Computed values

| crystal | space group | case | method | remark | mean density of states in a window of roughly ±0.4 eV centred on E$_F$ [states/eV per atom] |
|---|---|---|---|---|---|
| Mo2C | Pbcn | O substituting for C, 1 in 8 | DFT (PBEsol) | - | 0.602 |
| Ag1 In1 Zn1 | P3m1, no. 156 | - | DFT-LDA | doubtful | 0.331 |